Simulation summary

Calculations on PmAu4Zn [F-43m] with r2SCAN meta-GGA yield an atomic volume of 19.9 A^3/atom.